Calculated properties

SevenNet-0 (machine-learned potential) run on CuAg3Br2Cl6 (Cm) (remark: doubtful: it includes the strain energy of another functional's geometry) finished: Ag₂BrCl₃–Cu₂BrCl₃ mixing energy (Pm endmembers as reference) = -9.713 meV atom⁻¹